First-principles data

DFT-PBEsol run on Y5ZrSb6 (C2/m), (010) surface, 6.4 Å film finished: work function Φ = 3.64 eV
r2SCAN+SOC run on Hf2ZrCN2 (Immm), (100) slab, 9.7 Å thick finished: work function Φ = 2.96 eV
DFT-HSE06 run on Sc6Si2C (Fm-3m), (111) surface, 15.0 Å film finished: work function Φ = 3.72 eV
DFT (LDA) run on TiSn2TaS8 (P2/m), nanosheet, 1L nanosheet finished: work function Φ = 5.99 eV
DFT-PBEsol run on Y6CuSe3S2 (C2/m), (010) slab, 11.9 Å thick finished: work function Φ = 2.76 eV
r2SCAN+rVV10+SOC run on Ru2PtGa3 (P4/mmm), (101) slab, 8.6 Å thick finished: work function Φ = 4.16 eV
HISS run on ScNiAl2, (001) film, about 13 Å thick, with Sn for the outermost Al finished: work function Φ = 4.77 eV
DFT-r2SCAN run on Ta2Te3, nanosheet finished: work function Φ = 4.53 eV
HSEsol+SOC run on La2GaAl5 (Amm2), (010) slab, 9.9 Å thick finished: work function Φ = 3.49 eV
DFT-PBEsol run on CoNiCu (P4/nmm), (100) slab, 6.2 Å thick finished: work function Φ = 4.59 eV
rev-vdW-DF2 run on WMo2ReSe8 (Pm), sheet, 1 layer finished: work function Φ = 3.90 eV
DFT (LDA) run on Zr3Co2Ga4 (C2/m), (110) surface, 14.9 Å film finished: work function Φ = 4.23 eV
DFT-PBEsol run on Mg5In (Amm2), (100) slab, 6.5 Å thick finished: work function Φ = 3.39 eV
DFT-r2SCAN run on Ba7Sr4Ca, (10-10) thin film, ca. 12 Å thick, in the ordered crystal's own setting, outermost Ba sites occupied by K finished: work function Φ = 2.31 eV
vdW-DF2 run on Co3PdNi2 (P4/mmm), (101) slab, 7.3 Å thick finished: work function Φ = 4.60 eV
optB86b-vdW run on Be2Hf (P6/mmm), (11-20) slab, 15.1 Å thick finished: work function Φ = 4.39 eV
rev-vdW-DF2 run on cubic titanium trialuminide, (111) slab, 11.4 Å thick finished: work function Φ = 4.50 eV
MVS run on Nb2Si (I4/mcm), (100) slab, 12.3 Å thick finished: work function Φ = 3.52 eV
HSEsol run on Y8FeGa2 (C2/m), (110) slab, 14.3 Å thick finished: work function Φ = 3.16 eV
DFT-PBEsol run on La2PdZn (P2_1/m), (010) slab, 9.2 Å thick finished: work function Φ = 3.13 eV
WC run on RuAl6Si2 (P-62m), (10-10) slab, 5.8 Å thick finished: work function Φ = 3.90 eV
DFT (LDA) run on MoCoNi2 (I4/mmm), (100) slab, 3.5 Å thick finished: work function Φ = 4.94 eV
DFT-PBEsol run on Mg2RhAu (P4/mmm), (110) slab, 11.4 Å thick finished: work function Φ = 4.40 eV
DFT-r2SCAN run on SrNi2Si (Pmmn), (100) slab, 6.0 Å thick finished: work function Φ = 3.34 eV